DFT results

AuZnCsTe2 in Cmme, temperature: 300 by Boltzmann equation in PET-MAD, on a structure that the potential relaxed and DFT didn't => ratio of coherences' conductivity κ_C to total lattice thermal conductivity at 300 K (Boltzmann equation, machine-learned force field) 16.40 %, relative contribution of four-phonon processes to the scattering of heat-carrying modes at 300 K, from the Boltzmann transport equation with a machine-learned potential 23.3 %, MLIP-BTE mean free path Λ_50 at 50% thermal conductivity accumulation at 300 K 7.8 nm, BTE-calculated a-axis lattice thermal conductivity κ_L at T = 300 K using a machine learning potential (MLP) 0.51 W/m-K, lattice thermal conductivity along the b axis at 300 K from the Boltzmann transport equation with a machine-learning potential 0.25 W/m-K, c-axis κ_lat at 300 K from Boltzmann transport with a machine-learned force field 0.56 W/m-K